According to r2SCAN meta-GGA, Sc₅Co₄Ag (No. 123) has a shear modulus of 57 GPa and a Young's modulus of 141 GPa.
According to r2SCAN+rVV10, CaCoB (No. 129) has a shear modulus of 45 GPa and a Young's modulus of 109 GPa.